We ran SCAN+rVV10 on Sr substituting for La in LaPt2Ag3 [P6/mmm] (1 in 6) and found that its substitution energy is 0.91 eV.
We ran DFT-r2SCAN on Mn substituting for Fe (site 1 of 3) in Fe3Co5 [P4mm] (1 in 12) and found that its substitution energy is -0.10 eV.
When O_N (site 2 of 4) in GaN6Sc5 [Pmmm, No. 47] (substitution level 1/24) is calculated with DFT (LDA) (remark: doubtful: it includes the strain energy of another functional's geometry), the substitution energy is -3.11 eV.
We ran DFT-r2SCAN on Si_Ga in GaMg2Rh [P6_3/mmc, No. 194] (substitution level 1/8) and found that its substitution energy is -0.33 eV.